First-principles data

We ran DFT (LDA) on Sc₁₅In₁₆VS₄₈ (scandium indium vanadium sulfide) in P1, #1 and found that its volume per atom is 21.9 Å³ per atom.
When ZnCdSi₂P₄ in I4̄, #82 is calculated with r2SCAN+rVV10, the volume per atom is 19.9 Å³ per atom.